Calculated properties

| formula | symmetry | system | functional | remark | result |
|---|---|---|---|---|---|
| cubic nickel monoaluminide | Pm3̄m, no. 221 | in tension along [221], other stresses relaxed | DFT-PBEsol | past the first instability in r2SCAN | true axial stress σ_t under 25% tensile strain 22.2 GPa |
| SiC | P63mc | wurtzite structure, in tension along [10-10], other stresses relaxed | RPBE | - | true axial stress σ_t under 1% tensile strain 4.56 GPa; true axial stress σ_t under 2.5% tensile strain 11.1 GPa; true axial stress σ_t under 5% tensile strain 21.3 GPa; true axial stress σ_t under 7.5% tensile strain 30.3 GPa; true axial stress σ_t under 10% tensile strain 37.9 GPa; true axial stress σ_t under 12.5% tensile strain 43.9 GPa |
| hexagonal osmium | P6₃/mmc, no. 194 | in tension along [2-1-10], other stresses relaxed | DFT-PBEsol | - | true axial stress σ_t under 1% tensile strain 6.54 GPa; true axial stress σ_t under 2.5% tensile strain 15.1 GPa; true axial stress σ_t under 5% tensile strain 26.5 GPa; true axial stress σ_t under 7.5% tensile strain 34.6 GPa; true axial stress σ_t under 10% tensile strain 39.5 GPa; true axial stress σ_t under 12.5% tensile strain 40.7 GPa |
| Ge | Fd-3m | ordered alloy with Zn on 1 of 16 Ge sites, neutral Ge15Zn cell of symmetry F-43m, in tension along [111], other stresses relaxed | DFT-PBEsol | - | true axial stress σ_t under 1% tensile strain 1.01 GPa; true axial stress σ_t under 2.5% tensile strain 2.46 GPa; true axial stress σ_t under 5% tensile strain 4.74 GPa; true axial stress σ_t under 7.5% tensile strain 6.94 GPa; true axial stress σ_t under 10% tensile strain 9.00 GPa; true axial stress σ_t under 12.5% tensile strain 10.7 GPa |
| indium phosphide | F4̄3m, no. 216 | ordered substitutional alloy with Te occupying 1/8 of the P sites, neutral In8P7Te cell of symmetry F-43m, in tension along [111], other stresses relaxed | RPBE | - | true axial stress σ_t under 15% tensile strain 7.19 GPa; true axial stress σ_t under 16.2% tensile strain 7.06 GPa; true axial stress σ_t under 17.5% tensile strain 6.61 GPa |
| cubic ruthenium | Fm3̄m, no. 225 | in tension along [221], other stresses relaxed | RPBE | past the first instability in r2SCAN | true axial stress σ_t under 17.5% tensile strain 35.7 GPa |
| TiN | Fm-3m | ordered alloy with V on 1 of 8 Ti sites, neutral Ti7VN8 cell of symmetry Fm-3m, in tension along [100], other stresses relaxed | RPBE | - | true axial stress σ_t under 13.6% tensile strain 28.2 GPa; true axial stress σ_t under 15% tensile strain 28.1 GPa; true axial stress σ_t under 17.5% tensile strain 27.3 GPa |
| orthorhombic platinum silicide | Pnma, no. 62 | MnP-type structure, axes b < a < c, in tension along [100], other stresses relaxed | DFT-PBEsol | in r2SCAN the structure is unstable, or nearly so, even before it's strained | true axial stress σ_t under 1% tensile strain 1.90 GPa; true axial stress σ_t under 2.5% tensile strain 4.44 GPa; true axial stress σ_t under 5% tensile strain 7.33 GPa; true axial stress σ_t under 7.5% tensile strain 9.17 GPa; true axial stress σ_t under 10% tensile strain 10.5 GPa; true axial stress σ_t under 12.5% tensile strain 11.6 GPa |
| molybdenum | Im3̄m, no. 229 | ordered substitutional alloy with Pb occupying 1/16 of the Mo sites, neutral Mo15Pb cell of symmetry Pm-3m, in tension along [100], other stresses relaxed | DFT (r2SCAN) | - | true axial stress σ_t under 1% tensile strain 3.04 GPa; true axial stress σ_t under 2.5% tensile strain 7.26 GPa; true axial stress σ_t under 5% tensile strain 13.4 GPa; true axial stress σ_t under 7.5% tensile strain 18.1 GPa; true axial stress σ_t under 10% tensile strain 21.1 GPa; true axial stress σ_t under 12.5% tensile strain 22.1 GPa |
| orthorhombic nickel germanide | Pnma, no. 62 | MnP-type structure, axes b < a < c, in tension along [100], other stresses relaxed | DFT (r2SCAN) | - | true axial stress σ_t under 26.2% tensile strain 14.1 GPa; true axial stress σ_t under 27.5% tensile strain 12.7 GPa |
| cubic platinum | Fm3̄m, no. 225 | in tension along [111], other stresses relaxed | DFT-PBEsol | sensitive to the electronic smearing | true axial stress σ_t under 1% tensile strain 1.95 GPa; true axial stress σ_t under 2.5% tensile strain 4.80 GPa |
| tetragonal tin dioxide | P4₂/mnm, no. 136 | rutile-type structure, in tension along [001], other stresses relaxed | DFT (r2SCAN) | - | true axial stress σ_t under 15% tensile strain 30.5 GPa; true axial stress σ_t under 17.5% tensile strain 32.6 GPa; true axial stress σ_t under 20% tensile strain 34.2 GPa |
| cubic boron arsenide | F4̄3m, no. 216 | under a constant hydrostatic tension of 2 GPa, in tension along [100], other stresses relaxed, stress and strain counted from the hydrostatic state | RPBE | - | true axial stress σ_t under 1% tensile strain 2.31 GPa; true axial stress σ_t under 2.5% tensile strain 5.75 GPa; true axial stress σ_t under 5% tensile strain 11.4 GPa; true axial stress σ_t under 7.5% tensile strain 16.7 GPa; true axial stress σ_t under 10% tensile strain 21.8 GPa; true axial stress σ_t under 12.5% tensile strain 26.4 GPa |
| hexagonal tantalum disilicide | P6₂22, no. 180 | C40 structure, in tension along [0001], other stresses relaxed | RPBE | - | true axial stress σ_t under 1% tensile strain 3.83 GPa; true axial stress σ_t under 2.5% tensile strain 8.95 GPa; true axial stress σ_t under 5% tensile strain 15.8 GPa; true axial stress σ_t under 7.5% tensile strain 20.9 GPa; true axial stress σ_t under 10% tensile strain 25.5 GPa; true axial stress σ_t under 12.5% tensile strain 29.2 GPa |
| cubic beryllium telluride | F4̄3m, no. 216 | in tension along [110], other stresses relaxed | RPBE | - | true axial stress σ_t under 1% tensile strain 0.95 GPa; true axial stress σ_t under 2.5% tensile strain 2.26 GPa; true axial stress σ_t under 5% tensile strain 4.22 GPa; true axial stress σ_t under 7.5% tensile strain 5.86 GPa; true axial stress σ_t under 10% tensile strain 7.24 GPa; true axial stress σ_t under 12.5% tensile strain 8.34 GPa |
| tetragonal zirconia | P4₂/nmc, no. 137 | tetragonal structure, in tension along [100], other stresses relaxed | DFT-PBEsol | - | true axial stress σ_t under 1% tensile strain 2.28 GPa |
| copper | Fm3̄m, no. 225 | ordered substitutional alloy with Mo occupying 1/16 of the Cu sites, neutral Cu15Mo cell of symmetry Im-3m, in tension along [110], other stresses relaxed | DFT-PBEsol | - | true axial stress σ_t under 1% tensile strain 1.35 GPa; true axial stress σ_t under 2.5% tensile strain 2.99 GPa; true axial stress σ_t under 5% tensile strain 4.54 GPa; true axial stress σ_t under 6.2% tensile strain 4.83 GPa; true axial stress σ_t under 6.9% tensile strain 4.86 GPa; true axial stress σ_t under 7.2% tensile strain 4.85 GPa |
| gallium arsenide | F4̄3m, no. 216 | ordered substitutional alloy with Se occupying 1/8 of the As sites, neutral Ga8As7Se cell of symmetry F-43m, in tension along [111], other stresses relaxed | DFT-PBEsol | - | true axial stress σ_t under 1% tensile strain 0.79 GPa; true axial stress σ_t under 2.5% tensile strain 2.12 GPa; true axial stress σ_t under 5% tensile strain 4.32 GPa; true axial stress σ_t under 7.5% tensile strain 6.47 GPa; true axial stress σ_t under 10% tensile strain 8.35 GPa; true axial stress σ_t under 12.5% tensile strain 9.75 GPa |
| trigonal silicon nitride | P31c, no. 159 | α-Si3N4-type structure, in tension along [10-10], other stresses relaxed | DFT (r2SCAN) | - | true axial stress σ_t under 15% tensile strain 51.2 GPa; true axial stress σ_t under 17.5% tensile strain 55.0 GPa; true axial stress σ_t under 18.8% tensile strain 54.4 GPa |
| RuO2 | P42/mnm | rutile-type structure, in tension along [100], other stresses relaxed | DFT (r2SCAN) | run without spin, though a magnetic state lies lower at the highest stress; past the first instability in r2SCAN | true axial stress σ_t under 17.5% tensile strain 32.5 GPa; true axial stress σ_t under 20% tensile strain 37.8 GPa; true axial stress σ_t under 22.5% tensile strain 42.1 GPa; true axial stress σ_t under 25% tensile strain 45.1 GPa; true axial stress σ_t under 27.5% tensile strain 46.5 GPa; true axial stress σ_t under 30% tensile strain 46.1 GPa |
| W | Im-3m | ordered alloy with Pb on 1 of 16 W sites, neutral W15Pb cell of symmetry Pm-3m, in tension along [100], other stresses relaxed | RPBE | - | true axial stress σ_t under 15% tensile strain 19.0 GPa; true axial stress σ_t under 16.5% tensile strain 19.2 GPa; true axial stress σ_t under 17.5% tensile strain 19.1 GPa; true axial stress σ_t under 18.8% tensile strain 18.6 GPa; true axial stress σ_t under 20% tensile strain 16.8 GPa |
| cubic equiatomic iron-cobalt | Pm3̄m, no. 221 | in tension along [110], other stresses relaxed | DFT (r2SCAN) | past the first instability in PBEsol | true axial stress σ_t under 15% tensile strain 34.8 GPa; true axial stress σ_t under 17.5% tensile strain 37.7 GPa; true axial stress σ_t under 20% tensile strain 39.8 GPa; true axial stress σ_t under 22.5% tensile strain 41.1 GPa; true axial stress σ_t under 25% tensile strain 39.6 GPa |
| cubic scandium nitride | Fm3̄m, no. 225 | in tension along [110], other stresses relaxed | DFT (r2SCAN) | past the first instability in r2SCAN | true axial stress σ_t under 37.5% tensile strain 45.9 GPa |
| tetragonal silica | P4₁2₁2, no. 92 | α-cristobalite structure, in tension along [100], other stresses relaxed | RPBE | - | true axial stress σ_t under 33.8% tensile strain 41.5 GPa |
| tetragonal tungsten disilicide | I4/mmm, no. 139 | C11b structure, in tension along [111], other stresses relaxed | RPBE | - | true axial stress σ_t under 1% tensile strain 4.57 GPa; true axial stress σ_t under 2.5% tensile strain 10.8 GPa; true axial stress σ_t under 5% tensile strain 19.2 GPa; true axial stress σ_t under 7.5% tensile strain 25.7 GPa; true axial stress σ_t under 10% tensile strain 30.6 GPa |
| PtAl2 | Fm-3m | fluorite-type structure, in uniaxial strain normal to (110), lateral lattice held | DFT (r2SCAN) | past the first instability in r2SCAN | true axial stress σ_t under 18% tensile strain 24.9 GPa; true axial stress σ_t under 21% tensile strain 25.9 GPa; true axial stress σ_t under 24% tensile strain 25.9 GPa; true axial stress σ_t under 27% tensile strain 25.3 GPa |
| RuSi | Pm-3m | in uniaxial strain normal to (110), lateral lattice held | RPBE | - | true axial stress σ_t under 1.2% tensile strain 4.22 GPa; true axial stress σ_t under 3% tensile strain 9.85 GPa; true axial stress σ_t under 6% tensile strain 17.6 GPa |
| tetragonal titanium dioxide | P4₂/mnm, no. 136 | rutile-type structure, in tension along [001], other stresses relaxed | DFT-PBEsol | past the first instability in r2SCAN | true axial stress σ_t under 30% tensile strain 49.7 GPa; true axial stress σ_t under 32.5% tensile strain 50.4 GPa; true axial stress σ_t under 35% tensile strain 50.8 GPa; true axial stress σ_t under 37.5% tensile strain 50.8 GPa; true axial stress σ_t under 40% tensile strain 50.6 GPa; true axial stress σ_t under 42.5% tensile strain 50.0 GPa |
| cubic cadmium telluride | F4̄3m, no. 216 | in uniaxial strain normal to (110), lateral lattice held | RPBE | past the first instability in r2SCAN | true axial stress σ_t under 18% tensile strain 4.75 GPa; true axial stress σ_t under 21% tensile strain 4.71 GPa; true axial stress σ_t under 24% tensile strain 4.52 GPa |
| cubic rhodium aluminide | Pm3̄m, no. 221 | in tension along [100], other stresses relaxed | RPBE | past the first instability in r2SCAN | true axial stress σ_t under 42.5% tensile strain 35.2 GPa; true axial stress σ_t under 45% tensile strain 36.5 GPa; true axial stress σ_t under 47.5% tensile strain 37.3 GPa; true axial stress σ_t under 50% tensile strain 37.9 GPa; true axial stress σ_t under 52.5% tensile strain 38.2 GPa; true axial stress σ_t under 55% tensile strain 38.3 GPa |
| tetragonal diplatinum silicide | I4/mmm, no. 139 | in tension along [001], other stresses relaxed | DFT-PBEsol | past the first instability in r2SCAN | true axial stress σ_t under 47.5% tensile strain 33.8 GPa; true axial stress σ_t under 50% tensile strain 33.2 GPa |
| hexagonal rhenium | P6₃/mmc, no. 194 | in tension along [10-10], other stresses relaxed | DFT-PBEsol | in r2SCAN the structure is unstable, or nearly so, even before it's strained | true axial stress σ_t under 1% tensile strain 4.83 GPa; true axial stress σ_t under 2.5% tensile strain 11.4 GPa; true axial stress σ_t under 5% tensile strain 20.7 GPa; true axial stress σ_t under 7.5% tensile strain 27.8 GPa; true axial stress σ_t under 10% tensile strain 33.3 GPa; true axial stress σ_t under 12.5% tensile strain 38.2 GPa |